Simulation summary

We ran r2SCAN+rVV10 on GaAl5N5Sb (space group P3m1) (+2.25% biaxial strain in the (0001) plane, other dimensions held) and found that its mean nearest-neighbor separation is 1.992 Å, its minimum distance from Sb to its nearest neighbors is 2.775 Å and its maximum distance from Sb to its first-shell neighbors is 3.170 Å.